Simulation summary

Task: estimate the r2SCAN result for an In atom (bonded to 6 O; to 7 O without the defect; 2.34 Å from the defect) at an O vacancy holding one H (charge +1; as H on metal; the missing O was bonded to 1 In and 2 Ga; nearest metals Ga at 1.8 Å, In at 2.3 Å, Zn at 2.8 Å, Zn at 2.8 Å and Zn at 3.1 Å) in amorphous In-Ga-Zn oxide (In:Ga:Zn = 1:2:1) (remark: such values missed their lab check, which had only other elements; a learned potential made the glass; the sign means little, as η is near 1).
Answer: ¹¹⁵In quadrupolar coupling constant C_Q -123 MHz and asymmetry η_Q of the quadrupole coupling tensor 0.90

Q: What does harmonic transition-state theory on r²SCAN+rVV10//rev-vdW-DF2 give for the reaction Ir(MeCp)(cod)* → Ir(cyclo[CCH2CH2CHCHCH2CH2CH])(MeCp)* + H* on Ir(211) precovered with 7.7 NH per nm² (1.82 nm² cell, cod: 1,5-cyclooctadiene) (remark: the same calculation in rev-vdW-DF2 missed its lab check on clean surfaces' barriers; any barrier to entering the layer is left out; DFT didn't follow the whole path; may be too fast, as any rise to the separated fragments isn't counted)?
A: The log10 of the reactive uptake coefficient at 300 °C, excluding site blocking by the layer is -0.3.

Q: What does r²SCAN+rVV10//rev-vdW-DF2 give for the reaction 7/6 [Al(N(CH3)2)3]2(g) + TiI4(g) → TiAl(s) + 4/3 AlI3(g) + 7/2 HN(CH3)2(g) + 7/2 CH3NCH2(g) (remark: this method missed its lab check, putting depositions too far uphill)?
A: The ΔE_elec of reaction is 8.79 eV, the Gibbs free energy of reaction at 200 °C and 1 bar partial pressure of each gas is 3.33 eV, the Gibbs free energy of reaction at 300 °C and 1 bar partial pressure of each gas is 2.28 eV and the Gibbs free energy of reaction at 400 °C and 1 bar partial pressure of each gas is 1.25 eV.

Task: estimate the r2SCAN result for the P6₃mc phase of ZnO with 1.39% of its zinc atoms replaced by lanthanum (5.9×10²⁰ cm⁻³) (non-SOC calculation, ordered array of neutral impurities, host at its undoped r2SCAN lattice constants) (remark: the same calculation in HSE06 missed its lab check).
Answer: theoretical energy gap change due to doping, between the band edges of host character 0.032 eV